{"compound": "β-trisilicon tetranitride", "system": "Ta_{i} defect, charge 0, spin 1/2, about S6 symmetry, nucleus: Si with 4 N at 1.73 to 1.74 Å, 5.36 Å from the atom with the most spin, mean of 6 alike", "method": "DD-PBE0 on HSE06 geometries", "remark": "the isotropic part lacks core polarization", "isotropic ²⁹Si hyperfine coupling a [MHz]": -0.45, "axial ²⁹Si hyperfine coupling b (A∥ = a + 2b) [MHz]": -0.09}
{"compound": "diamond cubic Si", "space_group": "Fd-3m", "system": "interstitial Nb, charge +2, spin 3/2, about Td symmetry, nucleus: Si with 4 Si at 2.35 to 2.36 Å, 6.1 Å from the atom with the most spin, mean of 24 alike", "method": "HSE06 hybrid DFT", "remark": "sensitive to the k-mesh; the isotropic part lacks core polarization", "isotropic ²⁹Si hyperfine coupling a [MHz]": -1.48, "axial ²⁹Si hyperfine coupling b (A∥ = a + 2b) [MHz]": -0.27}
{"compound": "4H-carborundum", "space_group": "P6_3mc", "system": "Fe_{Si} defect, 4H polytype, charge -1, spin 5/2, on the hexagonal site of Si, about C3v symmetry, nucleus: Si with 4 C at 1.85 to 1.89 Å, 3.09 Å from the atom with the most spin, mean of 3 alike", "method": "HSE06 hybrid DFT", "remark": "the isotropic part lacks core polarization", "isotropic ²⁹Si hyperfine coupling a [MHz]": -4.16, "axial ²⁹Si hyperfine coupling b (A∥ = a + 2b) [MHz]": -0.59}
{"compound": "Si2N2O", "space_group": "Cmc21", "system": "B on Si's site next to a vacancy of N, charge -1, spin 1/2, about C1 symmetry, nucleus: Si with 1 O at 1.64 Å and 3 N at 1.71 to 1.75 Å, 4.84 Å from the atom with the most spin", "method": "PBEsol on HSE06 geometries", "remark": "this charge is never the stable one; the isotropic part lacks core polarization", "isotropic ²⁹Si hyperfine coupling a [MHz]": -26.6, "axial ²⁹Si hyperfine coupling b (A∥ = a + 2b) [MHz]": -1.67}
{"compound": "quartz (silicon(IV) oxide)", "space_group": "P3_221", "system": "Fe_{Si} defect, charge -1, spin 5/2, about C2 symmetry, nucleus: Si with 4 O at 1.58 to 1.63 Å, 3.14 Å from the atom with the most spin, mean of 2 alike", "method": "HSE06 hybrid DFT", "remark": "the isotropic part lacks core polarization", "isotropic ²⁹Si hyperfine coupling a [MHz]": -5.31, "axial ²⁹Si hyperfine coupling b (A∥ = a + 2b) [MHz]": -0.72}